Calculated properties

Ga_1 on clean InAs(110) by transition-state theory on PBEsol with r2SCAN+rVV10's prefactor (remark: the same calculation in r2SCAN+rVV10 missed its lab check on barriers) → hopping rate per path in the second easiest direction at 25 °C 31 s⁻¹, hopping rate per path in the second easiest direction at 100 °C 4500 s⁻¹, hopping rate per path in the second easiest direction at 250 °C 1.3e+06 s⁻¹, hopping rate per path in the second easiest direction at 400 °C 3.1e+07 s⁻¹
single Zn adatom on clean NiSi(010) (Pnma setting with b as the shortest axis) by transition-state theory on r2SCAN+rVV10 (remark: this method missed its lab check on barriers; probably depends on the cell's size; the thin slab distorts; the surface is metastable, as it has a lower form) → hopping rate per path in the second easiest direction at 25 °C 2.7e-06 s⁻¹, hopping rate per path in the second easiest direction at 100 °C 0.012 s⁻¹, hopping rate per path in the second easiest direction at 250 °C 170 s⁻¹, hopping rate per path in the second easiest direction at 400 °C 34000 s⁻¹
single Na adatom on Si(100)-(2×1), with one OH and one H on each dimer, and every OH on the same side of the row by transition-state theory on HSE06//r2SCAN+rVV10 with r2SCAN+rVV10's prefactor (remark: the same calculation in r2SCAN+rVV10 missed its lab check on barriers; may depend on the cell and k-mesh) → hopping rate per path in the second easiest direction at 25 °C 0.022 s⁻¹, hopping rate per path in the second easiest direction at 100 °C 15 s⁻¹, hopping rate per path in the second easiest direction at 250 °C 25000 s⁻¹, hopping rate per path in the second easiest direction at 400 °C 1.5e+06 s⁻¹
individual Ni atom on the (10-10) surface of Ru by transition-state theory on RPBE with PBEsol's prefactor (remark: the same calculation in r2SCAN+rVV10 missed its lab check on barriers; the program warned about an electronic state; the slab's magnetism may be an artefact) → hopping rate per path in the second easiest direction at 25 °C 0.00094 s⁻¹, hopping rate per path in the second easiest direction at 100 °C 1.2 s⁻¹, hopping rate per path in the second easiest direction at 250 °C 3900 s⁻¹, hopping rate per path in the second easiest direction at 400 °C 360000 s⁻¹
Sb_1 on clean GaN(10-10) by transition-state theory on r2SCAN+rVV10 (remark: this method missed its lab check on barriers; the search for paths was incomplete; a saddle lies slightly off the traced path; assumes that the spin changes freely along the path; the prefactor is assumed, and may be tenfold off) → hopping rate per path in the second easiest direction at 25 °C 1.2e-15 s⁻¹, hopping rate per path in the second easiest direction at 100 °C 3.6e-10 s⁻¹, hopping rate per path in the second easiest direction at 250 °C 0.00066 s⁻¹, hopping rate per path in the second easiest direction at 400 °C 2.0 s⁻¹
N single adatom on anatase TiO2 (101), no adsorbates by transition-state theory on HSE06//r2SCAN+rVV10 with r2SCAN+rVV10's prefactor (remark: the same calculation in r2SCAN+rVV10 missed its lab check on barriers; it may desorb before it hops) → hopping rate per path in the second easiest direction at 25 °C 2.2e-35 s⁻¹, hopping rate per path in the second easiest direction at 100 °C 9.9e-26 s⁻¹, hopping rate per path in the second easiest direction at 250 °C 1e-14 s⁻¹, hopping rate per path in the second easiest direction at 400 °C 1.3e-08 s⁻¹
individual Zn atom on the (110) surface of Cu by transition-state theory on RPBE with r2SCAN+rVV10's prefactor (remark: the same calculation in r2SCAN+rVV10 missed its lab check on barriers) → hopping rate per path in the second easiest direction at 25 °C 46000 s⁻¹, hopping rate per path in the second easiest direction at 100 °C 1.9e+06 s⁻¹, hopping rate per path in the second easiest direction at 250 °C 1.4e+08 s⁻¹, hopping rate per path in the second easiest direction at 400 °C 1.4e+09 s⁻¹
Au_1 on clean RuO2(110) by transition-state theory on RPBE with rev-vdW-DF2's prefactor (remark: the same calculation in r2SCAN+rVV10 missed its lab check on barriers; the search for paths was incomplete; the slab's magnetism may be an artefact; the prefactor is assumed, and may be tenfold off) → hopping rate per path in the second easiest direction at 25 °C 3.2e+06 s⁻¹, hopping rate per path in the second easiest direction at 100 °C 4.5e+07 s⁻¹, hopping rate per path in the second easiest direction at 250 °C 9e+08 s⁻¹, hopping rate per path in the second easiest direction at 400 °C 4.8e+09 s⁻¹